Simulation summary

PBE predicts that Zr4MoN5 (R-3m) has a mean atomic volume of 12 Å³/atom.
SevenNet-l3i5+D3(BJ) (machine-learned potential) predicts that Pb2ZrTiO6 (R3m) has an energy relative to the Pmm2 phase of -1.78 meV atom⁻¹.